Within HSE06 (partly with r2SCAN force constants) + T-matrix, an arsenic-on-gallium substitution in ZnInGaO$_4$ (indium gallium zinc oxide) (R3m, rhombohedral) (ordered model, neutral) (remark: not checked against measurements; the real, disordered material conducts heat much less well) is found to have a resonant phonon-scattering frequency of 2.0 THz.
Within r2SCAN ΔSCF on r2SCAN+rVV10 geometries, a surface Ni atom (bonded to 6 Al and 3 Ni, and to Mo of the adsorbate; 0.3 Å below the adsorbate-free surface's top heavy atom) beside intact adsorbed MoF6 on clean NiAl(110) slab (coverage 1.08 per nm²) (remark: its lab check passed, but had no case like this; partly dissociated, with a bond stretched by over 18%) is found to have a core-level Ni 2p3/2 binding energy (from the Fermi level, calibrated to one measured line) of 852.91 eV, a core-level Ni 2p3/2 binding-energy shift (relative to the substrate's own line) of 0.03 eV, an initial-state part of the Ni 2p3/2 shift (relative to the substrate's own line) of 0.03 eV and a final-state (screening) part of the Ni 2p3/2 shift (relative to the substrate's own line) of 0.00 eV.
an O vacancy near the interface of HfO2/SiO2 on Si(001) (0.1 Å into the amorphous HfO2 from interface 2, the first interface of SiO2 with HfO2, total charge +1, reaction: H in the O vacancy → the vacancy + H on a nearby anion) was studied in HSE06 + transition-state theory with a kT/h prefactor (remark: one path at one site in one model; not checked against measurements), where its log10 of the zero-point-corrected forward rate per second (at 125 °C) equals -10.4 and its log10 of the zero-point-corrected forward rate per second (at 400 °C) equals -0.6.
The reaction AsH3(g) → AsH2* + H* (dissociative adsorption) at the two atoms of one dimer (bare Si and bare Si) on clean Si(001)-(2×1) with a subsurface Ge atom under the reaction site (2.36 nm² cell) was studied in transition-state theory on RPBE//r2SCAN+rVV10 (remark: r2SCAN+rVV10 missed its lab check on barriers), where its log10 of the rate of crossing the barrier in s⁻¹ (from the gas at 1 Torr, per free site, 400 °C) equals 1.3, its log10 of the rate of crossing the barrier in s⁻¹ (from the gas at 1 Torr, per free site, 600 °C) equals 1.6, its log10 of the rate of crossing the barrier in s⁻¹ (from the gas at 1 Torr, per free site, 800 °C) equals 1.8, its log10 of the rate of crossing the barrier in s⁻¹ (from the gas at 1 Torr, per free site, 1000 °C) equals 2.0, its log10 of the rate constant of crossing the barrier in s⁻¹ (from the adsorbed state, 400 °C) equals 9.1 and its log10 of the rate constant of crossing the barrier in s⁻¹ (from the adsorbed state, 600 °C) equals 9.9.